Simulation summary

[ωB97M-V/SMD//B3LYP-D4 with no outer waters] MoO₃(C₆H₅O₃)(OH)²⁻ ion in water solution, distorted octahedral, singlet, ligand bound by 1 carbonyl O and 1 phenolic O; ligand, in any protonation state: maltolate: Wiberg bond order of the Mo–O bond to the ligand's phenolic group = 0.30, Mo–O (ligand carbonyl) Wiberg bond order = 0.18, min. WBI(Mo=O) = 1.40, maximum molybdenum–oxo bond order (Wiberg) = 1.47, WBI of the Mo–O(hydroxide) bond = 0.46